DFT results

Compound & Symmetry & System & Method & Remark & Result \\
\hline
TaI on the Al-terminated (110) surface of Al$_3$Ta precovered with 9.3 C/nm² & - & surface cell area 1.4 nm² & rev-vdW-DF2 & this method missed its lab check on clean surfaces; the surface itself rearranges; the layer rearranges into a lower form than its reference; the layer has a lower arrangement that the search missed; the search may have missed a lower arrangement of the layer; may include a further rebuilding of the surface & E$_{form}$ (ref. Ta(s), HI(g), H$_2$(g)) -2.43 eV; change in adsorption energy relative to the clean surface (positive = weaker binding) -2.19 eV \\
Ge vacancy near the SiO$_2$/Si$_{0.5}$Ge$_{0.5}$(001) interface (Si$_{0.5}$Ge$_{0.5}$ strained to Si) & - & 9.0 Å from interface 2 on the Si$_{0.5}$Ge$_{0.5}$ side, at a site with 2 Ge and 2 Si nearest neighbours & TASK & one site in one model; one charge is only metastable; the defect moves or rebonds away from this site; the same calculation in HSE06 missed its lab check & (-3/-4) charge transition level above the VBM of Si$_{0.5}$Ge$_{0.5}$ 1.29 eV \\
gaseous La2(C5H4Me)4(OiPr)2 & - & from the crystal with space group P21/c, Z = 2 per primitive cell, hypothetical packing taken from the Y analogue & rev-vdW-DF2 & - & dipole moment magnitude 0.00 D; ⟨La–O⟩ 2.390 Å; ⟨La–C⟩ 2.832 Å; average La-La separation across bridges 3.789 Å \\
InP (indium phosphide) & - & phosphorus-site oxygen complexed with an indium monovacancy, charge -2, C3v symmetry, local vibrational mode: the 2nd highest of 2, in a phonon gap & r2SCAN & the cell may be too small & mode kinetic energy fraction on the defect O 0.82; fraction of the mode's kinetic energy on an In atom 2.19 Å from the defect's O (largest fraction among 3 such atoms) 0.04; mode kinetic energy fraction on In at 2.19 Å from the defect O atom (2nd highest value among 3 such neighbors) 0.04; proportion of the vibrational mode's kinetic energy carried by an In neighbour 2.19 Å away from the O of the defect (3rd greatest share of 3 such neighbours) 0.04; vibration angle of the defect's O atom from a ⟨111⟩ direction 0 ° \\
bare Ir(111) slab & - & C atom (in C10H9Co2O4; bonded to 2 C and 2 Co) of reacted dicobalt hexacarbonyl tert-butylacetylene (split into C10H9Co2O4 (on Ir), 2 × CO (on Ir) and H (on Ir)), coverage = 0.63/nm2 & r²SCAN on r²SCAN+rVV10 geometries & other products may be lower & atoms-in-molecules (AIM) charge on C in the ground state -0.15 e; Q$_{Bader}$ of C (final state, incl. core-hole charge) -1.08 e; increase in the adsorbate's Bader electron population with the core hole (an overestimate of the charge transfer) 0.93 \\
AlN(0001) with 3/4 ML NH$_2$ and 1/4 ML NH$_3$ on the Al top layer & - & one impact of a neutral 25 eV Ar atom, impact along the surface normal, b = 0.88 Å relative to H 0.5 Å above the top and b = 0.77 Å relative to H 0.3 Å above the top, slab at 0 K, depths from the host's highest atom, sign negative above it & r²SCAN molecular dynamics & one trajectory, not a mean & nearest-neighbor distance of the projectile at t = 1.2 fs 3.02 Å; nearest-neighbor distance of the projectile at t = 7.1 fs 2.41 Å; nearest-neighbor distance of the projectile at t = 13 fs 1.90 Å; nearest-neighbor distance of the projectile at t = 20.4 fs 1.73 Å; nearest-neighbor distance of the projectile at t = 35.5 fs 1.65 Å; nearest-neighbor distance of the projectile at t = 71.1 fs 2.27 Å \\
Ta$_2$Si (ditantalum silicide) & I4/mcm & freestanding 1.6-nm-thick (110)-oriented thin film, 15 atomic planes, Ta termination top and bottom, bulk-truncated d$_{12}$(Ta–Si) = 0.75 Å, 300 K, I ∥ [1$\bar{1}$$\bar{1}$] & RPBE on rescaled r²SCAN geometries & not checked against measurements & width-normalized ballistic conductance 10.3 G₀/nm; conductance per unit cross-section in the ballistic limit 0.496 ×10¹⁵ S/m²; ratio of ballistic conductance per cross-sectional area to that of the bulk 1.12; electrical conductivity normalized to the bulk value for the same constant relaxation time 0.906 \\
monoclinic hafnium oxide & - & hafnium-site indium complexed with hydrogen at an interstitial site, total magnetization (μB): 0 for q = 0, 1 for q = -1 & HISS & one charge is never the lowest (negative U); such values missed their lab check & vertical electron photoionization energy of the defect in charge state -1 1.34 eV \\
cubic Y2O3 & Ia-3 & N on O's site next to Si on Y's site, charge -1, spin 1/2, on the Y site with 6 O at a mean 2.28 Å, about C1 symmetry, nucleus: Y with 6 O at 2.22 to 2.78 Å, 3.89 Å from the atom with the most spin & HSE06 & hardly checked against measurements for such a metal; this charge is never the stable one; the orbital term is left out, and may be large; the isotropic part lacks core polarization & ⁸⁹Y HFC principal value (smallest in magnitude) -61.4 MHz; ⁸⁹Y principal hyperfine coupling constant (intermediate in magnitude) -63.2 MHz; yttrium-89 principal hyperfine coupling of greatest magnitude -78.0 MHz \\
TiO$_2$ in non-crystalline form & - & reaction Ti-O + H2S → Ti-SH + H-O of one molecule with one Ti-O bond, breaking one 2.08 Å bond picked so that both TS and product lie low in energy, where the target Ti has 5 bonds to O and the outgoing O has 2 to Ti meeting at 143° & rev-vdW-DF2 on r²SCAN+rVV10 geometries & not checked against measurements; a learned potential made the glass; other bonds change too; the search is unsure in glasses with a metal; includes a lasting rearrangement of the glass & relative energy ΔE of the reactant complex (free gas + empty glass = 0) 0.45 eV \\
a-InGaZnO (In:Ga:Zn = 3:1:1) & - & O atom (bonded to 1 In and 2 Ga; 3.69 Å from the defect) at interstitial H (charge +1; as a hydroxyl; nearest metals Zn at 2.4 Å, Zn at 2.4 Å, In at 2.7 Å, In at 2.9 Å and Ga at 3.0 Å) & r2SCAN & such values missed their lab check; a learned potential made the glass & ¹⁷O quadrupole coupling C_Q (eQV_zz/h) 5.54 MHz; quadrupole asymmetry parameter η 0.56 \\
Mg-substituted BaTiO$_3$ perovskite (1 Mg replacing Ti, 1 O vacancy, 8-f.u. cell) & - & most stable configuration found, cell and ions fully relaxed, Cm symmetry & r²SCAN+rVV10 & not checked against measurements & mean distance between barium and its coordinating neighbours 2.829 Å; smallest nearest-neighbor distance around Ba 2.736 Å; CN_eff(Ba) 11.4; max. Ba displacement from ideal site 0.11 Å; mean distance between titanium and its coordinating neighbours 1.950 Å; smallest nearest-neighbor distance around Ti 1.754 Å \\
bare tetragonal SrTiO3(001), TiO2-ended & - & ordered monolayer of the carboxylic acid C7H6O2 (R-COOH → RCOO* + H*, R = phenyl, H* on a surface anion), surface density 3.3 molecules per nm², 1 in each cell & rev-vdW-DF2 & this kind of calculation missed its lab check; such changes were mostly too negative & work function shift relative to the uncoated surface, from the vacuum potential step in the absence of band bending -1.16 eV \\
tetragonal (P42/nmc) ZrO$_2$ with Al on 12.5% of the cation sites and charge-compensating vacancies on 3.12% of the O sites, the dopants clustered on neighbouring sites & - & fully relaxed Zr$_{28}$Al$_4$O$_{62}$ supercell & HSE06 & not checked against measurements; the tetragonal cell is distorted, and is tetragonal only on average & one third of the trace of the optical dielectric tensor 4.45 \\
SiO$_2$(101) (α-cristobalite, 4.9 single silanols/nm²) & - & band of the Hf-O stretch of OH bonded to Hf (mixed with the bend of OH bonded to Hf; the 2nd highest in wavenumber of 3 such; one mode per cell) at the reacting site after the step O-HfCl(OH)2* + H2O → O-Hf(OH)3* + HCl (earlier: HfCl4 binds at O-H and loses Cl as HCl, then H2O replaces the grafted group's Cl with OH, releasing HCl (twice)), cell area 1.6 nm² & rev-vdW-DF2 & such values missed their lab check in r2SCAN+rVV10; the product may have lower forms & harmonic vibrational frequency 610 cm⁻¹ \\
AlN:Ca,Si (16.7 and 16.7 cat%, respectively), layered hexagonal structure with the layers fixed flat & - & in-plane lattice fixed to that of wurtzite (0001) at -1% biaxial strain, one Al$_{32}$Ca$_8$Si$_8$N$_{48}$ special quasirandom structure & PBEsol & not checked against measurements & energy relative to the wurtzite film 497.5 meV per formula unit \\
am-Ga$_2$O$_3$ & - & Ga atom (neighbours O at 1.83, 1.83, 1.86 and 1.88 Å; nearest metal Ga at 2.82 Å; 4.97 Å from the defect) at an O vacancy holding one H (charge 0; as H on metal; the missing O was bonded to 3 Ga; nearest metals Ga at 1.9 Å, Ga at 2.1 Å, Ga at 2.3 Å, Ga at 3.1 Å and Ga at 3.1 Å) & LAK on r²SCAN geometries & a learned potential made the glass; this form is never the stable one in HSE06 & s-projected atomic spin population (PAW sphere) 0.005 electrons; p-electron spin moment of the atom within its PAW sphere 0.004 electrons; net spin of d character in the atom's projector augmented-wave sphere 0.001 electrons \\
dissociation of adsorbed SiHI$_3$ into adsorbed SiHI$_2$ and I on the Co/Si-terminated CoSi$_2$(110) surface & - & - & harmonic transition-state theory on RPBE//rev-vdW-DF2 & an earlier saddle may be higher; it probably has a faster way to split; no saddle, and the path may rise further; the reactant is unbound in this method, so this means little & log₁₀ of the forward rate constant k$_f$ (s⁻¹) at 200 °C 9.7; log₁₀ of the forward rate constant k$_f$ (s⁻¹) at 300 °C 10.3; log₁₀ of the forward rate constant k$_f$ (s⁻¹) at 400 °C 10.6 \\
H-terminated Ge(111) (one H per surface Ge atom) & - & etch step (*Ge)SiH(OH)2 + HCl(g) → *GeH + SiHCl(OH)2(g) (HCl breaking the last Si-Ge back bond), 1.25 nm² surface cell & r²SCAN+rVV10 & its k-points omit Γ, so the gap may be too wide & slab LUMO energy vs. vacuum after reaction, with any gas-phase product removed -3.20 eV \\
(110)Si/SiO$_2$ structure & - & O atom (bonded to 2 Si at 1.62 to 1.66 Å with an angle of 136°; 3.8 Å from the defect's centre; 0.2 Å into the amorphous SiO2 from the interface) at interstitial H (charge -1; 1.3 Å into the amorphous SiO2 from the interface) in a stack & HSE06 & one small model of the interface & q$_{IAO}$(O) in the ground state -0.91 e \\
the gas-phase oxidative addition Pt(acac)2 + CH3OH → PtH(CH3O)(acac)2 & - & acac: acetylacetonate & ωB97X-D3(BJ) & - & ΔS‡(298 K, 1 bar) relative to separated reactants on the singlet surface -150.1 J/(mol K); ZPVE term in the enthalpy barrier for the singlet channel with respect to infinitely separated reactants -8.3 kJ/mol \\
silicon (100) surface (2×1) whose dimers each carry one hydrogen atom and one OH group, with all the groups on the same side of the row & - & O atom (in a molecule with no bond to the surface; bonded to C; accepting 2 H bonds from O) of intact adsorbed benzaldehyde, coverage = 0.85/nm2 & r²SCAN on r²SCAN+rVV10 geometries & the surface is metastable, as it has a lower form; at best metastable, as a reacted form is lower; less sure, as electrons probably drifted into a level that the hole pulls down & Q$_{Bader}$ of O (final state, incl. core-hole charge) -0.71 e; increase in the adsorbate's Bader electron population with the core hole (an overestimate of the charge transfer) 0.13 \\
C (carbon) & Fd$\bar{3}$m & substitutional yttrium impurity, total magnetization (μB): 1 for q = 0, 0 for q = -1 & DD-r²SCAN & - & (0/-1) charge transition level above the VBM 2.50 eV; (0/-1) charge transition level below the CBM 3.08 eV \\
a-InGaZnO (In:Ga:Zn = 10:1:1) & - & O atom (bonded to 3 In and 1 Ga; 2.71 Å from the defect) at an O vacancy holding two H (charge 0; as two H on metals; the missing O was bonded to 3 In and 1 Ga; nearest metals Ga at 1.8 Å, In at 2.3 Å, In at 2.4 Å, In at 2.5 Å and In at 3.6 Å) & HSE06 on r²SCAN geometries & such values missed their lab check; a learned potential made the glass; includes a lasting rearrangement of the glass & ¹⁷O quadrupole coupling C_Q (eQV_zz/h) -2.86 MHz \\